Q: What does HSE06 give for Si on Ga's site next to Zn on Ga's site in zinc-blende GaP (F-43m) (remark: shallow levels aren't counted)?
A: The only stable charge is 0 e.

Q: What does HSE06 give for a Be–Be defect pair (Be_Ga–Beᵢ) in gallium mononitride (remark: shallow levels aren't counted)?
A: The only stable charge is 1 e.